Calculated properties

monoclinic HfO2 (P21/c), Ru on Hf's site, charge +2, spin 1, about C1 symmetry, nucleus: O with 1 Ru at 2.03 Å and 3 Hf at 2.22 to 2.35 Å, 2.03 Å from the atom with the most spin by r2SCAN on HSE06 geometries -> electric quadrupole interaction constant eQV_zz/h of O-17 -5.71 MHz, local spin population from Voronoi analysis 0.087 electrons